DFT results

| Compound | Symmetry | Case | Method | Remark | Result |
|---|---|---|---|---|---|
| Si2ON2 | Cmc21 | As on Si's site | r2SCAN with HSE06 band edges | such peaks were too low in GaN; this method missed its lab check on levels | E_em (radiative h⁺ capture, initial charge -1) 2.28 eV |
| CH3CH(CH2)NCHCNC(CH2)CH3(ads) → CH3CH(CH2)NCHCNC(CH2)CH2(ads) + H(ads) on Ni-terminated δ-Ni2Si(100) (axes b < a < c) | - | - | optB88-vdW//rev-vdW-DF2 | the same calculation in rev-vdW-DF2 missed its lab check | forward barrier E_a,fwd, referenced to the adsorbed reactant 0.98 eV |
| m-ZrO2 | - | oxygen-site vacancy (VO), O sublattice position coordinated by 4 Zr atoms, mean separation 2.21 Å, total spin magnetization 1 μB (charge state +1), 0 μB (charge state 0), metastable state of the +1 defect | DFT-r2SCAN | such energies were too low in their lab check | vertical photoluminescence energy for electron capture at charge +1 0.41 eV; optical ionization energy (vertical) for electron detrapping from charge 0 2.05 eV |
| cubic GaAs | - | vacancy–hydrogen defect pair (V_{As}–H_{i}), charge +1, spin 1/2, about Cs symmetry, nucleus: Ga with 4 As at 2.45 to 2.46 Å, 4.08 Å from the atom with the most spin | r2SCAN on HSE06 geometries | this charge is never the stable one; the isotropic part lacks core polarization; in a test radical the isotropic part was over 25% off the all-electron value | isotropic hyperfine parameter a(⁶⁹Ga) 105 MHz; Ga-69 dipolar hyperfine constant A_dip (A∥ = A_iso + 2A_dip) 6.95 MHz |
| gaseous Ru(CO)4(PF3)⁻ | - | doublet, anion of: tetracarbonyl(trifluorophosphine)ruthenium | ωB97X-D3(BJ) | - | max. bond angle C-Ru-P 120 degrees |
| quartz (SiO2) | P3221 | yttrium at the silicon position (YSi), charge +1, spin 1, about C1 symmetry, nucleus: O with 1 Si at 1.67 Å and 1 Y at 2.38 Å, 2.84 Å from the atom with the most spin | PBEsol on HSE06 geometries | a lower, rearranged state exists | Fermi contact hyperfine coupling a_iso of ¹⁷O -12.1 MHz; uniaxial hyperfine constant b of the oxygen-17 nucleus (A∥ = a + 2b) -44.7 MHz; ¹⁷O C_Q -8.72 MHz; local spin population from Voronoi analysis 0.600 electrons |
| 4H-SiC | P63mc | B on Si's site next to O on C's site, 4H polytype, charge 0, spin 1/2, on the hexagonal site of C and the quasi-cubic site of Si, about Cs symmetry, nucleus: Si with 4 C at 1.88 to 1.90 Å, 2.64 Å from the atom with the most spin, mean of 2 alike | DFT-HSE06 | the isotropic part lacks core polarization | Fermi-contact hyperfine coupling a for silicon-29 -41.3 MHz; ²⁹Si dipolar hyperfine coupling T (A∥ = a_iso + 2T) -1.72 MHz |
| amorphous HfO2 with 6.7 OH per nm² | - | etch step HBr(g) → Br (held as an anion, near the surface but with no covalent bond to it) + H (on 1 O) (HBr splitting its H-Br bond, starting over Hf and O), 1.19 nm² cell | r2SCAN+rVV10 | not checked against measurements; one patch of a glass that a learned potential made | adsorption energy E_ads prior to reaction, with negative values for exothermic adsorption -0.42 eV; E(product) − E(separated reactants) -1.29 eV |
| ordinary oxygen site in the vicinity of the interface of amorphous HfO2 on amorphous InGa3Zn2O8 | - | 2.5 Å into the amorphous InGa3Zn2O8 from interface 1, total charge +1, reaction: O-H → H on another O, sought towards the channel's middle | DFT-r2SCAN | one path at one site in one model; only H's modes are counted; not checked against measurements | zero-point vibrational energy (ZPVE) correction to the forward barrier height, with H -0.145 eV; ZPE correction to E_a,fwd with D in place of H -0.102 eV; zero-point energy correction to the reverse barrier for hydrogen -0.133 eV; ΔZPE‡_rev (D) -0.094 eV; zero-point energy contribution to ΔE of reaction, with hydrogen -0.012 eV; difference in zero-point energy between products and reactants, with deuterium -0.009 eV |
| bare Ge(100), with buckled dimers (p(2×2)) | - | C atom (bonded to H and 2 C; one of 3 alike) of intact adsorbed pyridine, coverage 0.78 per nm² | r2SCAN ΔSCF on r2SCAN+rVV10 geometries | less sure, as electrons probably drifted into a level that the hole pulls down | BE(C 1s) relative to E_vac of the surface prior to adsorption (single-line experimental calibration) 290.33 eV |
| clean NiAl (110) facet | - | reaction [C6H6N]* + HfCl4 → Cl* + [C6H6N]HfCl3 at a full inhibitor layer of aniline (bound by aniline → C6H6N* + ½ H2; 4.3 per nm²), less one molecule per cell,, 0.92 nm² slab cell, gas phase at 10 Pa | transition-state theory on rev-vdW-DF2//r2SCAN+rVV10 | not checked against measurements; from a constrained structure, not a true saddle; with estimated vibrations | log10 of the net rate per site in s⁻¹ at 150 °C, ignoring competing reactions 0.0; log10 of the net rate per site in s⁻¹ at 250 °C, ignoring competing reactions 0.1; log10 of the net rate per site in s⁻¹ at 350 °C, ignoring competing reactions 0.2 |
| initially bare wurtzite ZnO(10-10), after replacing 1.5 O per nm² by 2 Cl each | - | 1.34 nm² cell | r2SCAN+rVV10 | - | mean net atomic charge (Bader) before modification, surface Zn that gains 1 added Cl neighbors 1.27 e; post-modification mean Bader charge of surface Zn bound to 1 added Cl 1.26 e; mean d(Zn–O) of intact back bonds, pre-modification, surface Zn receiving 1 added Cl 1.932 Å; post-modification average Zn–O back-bond distance (unbroken bonds) at surface Zn sites with 1 added Cl 1.970 Å |
| N2 adsorbed on Si(100)-(2×1), with one Cl on each dimer atom | - | coverage 0.85 per nm², intact | r2SCAN+rVV10 | - | net atoms-in-molecules (Bader) charge on the adsorbate 0.00 e; VL shift upon adsorption -0.01 eV |
| (111) BaF2 | - | reaction Ba* + F* + Sn(acac)2(g) → Ba(acac)* + SnF(acac)(g) at a top Ba atom (originally bonded to 7 F), surface unit cell of 1.48 nm² | HSE06-D3(BJ)//r2SCAN+rVV10 | not checked against measurements | reaction energy of the ligand's uptake -0.04 eV |
| a-In–Ga–Zn–O with cation ratio In:Ga:Zn = 1:1:4 | - | O atom (neighbours Zn at 1.94 Å (which has 4 O), Zn at 1.96 Å (4 O), Zn at 1.97 Å (4 O), Zn at 2.05 Å (5 O)), no defects, quench #4, broadening = 1 eV, energy calibrated to expt. ZnO peak | r2SCAN with a full core hole | not checked against measurements; a learned potential made the glass | oxygen K-edge photoabsorption cross section at peak 1 of 3 0.98 Mb; O K-edge absorption cross section at the 2nd of 3 peaks 0.85 Mb; O K-edge absorption cross section at the 3rd of 3 peaks 0.50 Mb |
| neutral Mo atom interacting with a neutral Re atom in vacuum | - | most stable electronic state found within the spin-unrestricted approach | scalar-relativistic r2SCAN | - | S² expectation value at an internuclear distance of 1.4 Å 0.75; S² expectation value at an internuclear distance of 1.5 Å 0.76; S² expectation value at an internuclear distance of 1.6 Å 0.77; S² expectation value at an internuclear distance of 1.8 Å 0.90; S² expectation value at an internuclear distance of 2 Å 2.21 |
| SiO2 on Si0.75Ge0.25(110) strained to Si | - | Si dangling bond (backed by three Si, a centre of the Pb family) near the interface, 0.7 Å into the Si0.75Ge0.25 from interface 2, total charge +1, reaction: Si-H → bare Si + H in a nearby bond | HISS + transition-state theory with a kT/h prefactor | one path at one site in one model; may include a change elsewhere in the stack; the same calculation in HSE06 missed its lab check | log10 k_−1 (k_−1 in s⁻¹, reverse step, ZPE-corrected) at 125 °C 3.2; log10 k_−1 (k_−1 in s⁻¹, reverse step, ZPE-corrected) at 400 °C 7.4 |
| Mo(PhMe)2 adsorbed on Mo(110) | - | - | rev-vdW-DF2 | this method missed its lab check on binding energies | harmonic Gibbs free energy of adsorption at 10 Pa and 200 °C -0.82 eV; harmonic Gibbs free energy of adsorption at 10 Pa and 300 °C -0.55 eV; harmonic Gibbs free energy of adsorption at 10 Pa and 400 °C -0.28 eV |
| reaction CN* → C* + N* on N/Ti-terminated TiN(100) | - | - | RPBE//rev-vdW-DF2 | not checked against measurements | reaction energy for separately adsorbed reactants and products 3.04 eV |
| a-Si3N4 with an areal density of 4.3 per nm² for NH2 and 4.3 per nm² for NH | - | reaction [C2H3O2]* + Hf(OtBu)4 → OtBu* + [C2H3O2]Hf(OtBu)3 (Hf(OtBu)4 = tetrakis(tert-butoxo)hafnium) at a full inhibitor layer of acetic acid (bound by AcOH + NH2* → C2H3O2* + NH3; 4.3 per nm²), 1.16 nm² surface unit cell | optB88-vdW//r2SCAN+rVV10 | not checked against measurements; its edge-sharing tetrahedra may be unusually reactive; one patch of a glass that a learned potential made; the slab has a lower form | energy of the adsorbed products relative to the separated reactants -0.98 eV; reaction energy between isolated reactants and isolated products -0.05 eV |
| wurtzite AlN with Sc on 50% of the cation sites, with the dopants filling adjacent basal planes in turn | - | stress-free, Al24Sc24N48 cell, single domain | r2SCAN+rVV10 | - | e33 1.73 C/m²; e31 -0.54 C/m²; e15 -0.33 C/m²; e31,f -1.55 C/m² |
| aluminum-doped tetragonal ZrO2 (space group P42/nmc) with Al on 6.25% of its cation sites and compensating vacancies on 1.56% of its O sites | - | epitaxially strained to the (111) plane of the polar phase at -1% biaxial strain, in its own lowest-energy orientation, single Zr30Al2O63 SQS | r2SCAN+rVV10 | not checked against measurements | mean electronic dielectric constant 4.96 |
| the second transition state in the aqueous cleavage of the Si-O bond of Si(OSiH3)F2-OSiH3 (a cluster model of SiO2) by OH⁻ | - | 3 further explicit waters, etchant at 1 mol/L, associative path; at this point: Si-O breaks | B3LYP-D4/C-PCM | - | Si-O bond distance (bond to the leaving group) 2.571 Å; abs(ν_imag) 63 cm⁻¹ |
| organosilicate glass (SiCOH) with 25% of the bridging O atoms replaced by CH2 (Si32C16O48H32 supercell) | - | one Cl2 molecule, guest stationary in the most stable position of one cell, its centre 2.44 Å from the nearest atom of the empty glass, nearest guest–host pair Cl–H at 2.62 Å | r2SCAN+rVV10 | the glass is a bond-switching model; for the intact gas, which may also react with the glass | harmonic vibrational frequency of the guest's highest mode with the glass atoms frozen 520 cm⁻¹; harmonic wavenumber ν̃ of the 2nd highest guest mode in a rigid glass matrix 130 cm⁻¹; rigid-host harmonic frequency ω of guest mode 3 (in descending order of frequency) 120 cm⁻¹; 4th highest harmonic frequency of the guest (host atoms fixed) 80 cm⁻¹; 5th highest harmonic frequency of the guest (host atoms fixed) 70 cm⁻¹; 6th highest harmonic frequency of the guest (host atoms fixed) 40 cm⁻¹ |